orthorhombic Ni₅Ge (110) [Cmme], 4.0 Å thick layer by HSE06 (remark: doubtful) => electron work function 4.55 eV
tetragonal Y₅AsSb₄ (100) [I4/mmm], 8.6 Å thick layer by r2SCAN => electron work function 3.90 eV
orthorhombic MoZr₂Si₆ (001) [C222], 13.4 Å thick layer by LDA => electron work function 3.78 eV
cubic NiMoTiHf (110) [F4̄3m], 4.4 Å thick layer by PBEsol => electron work function 4.10 eV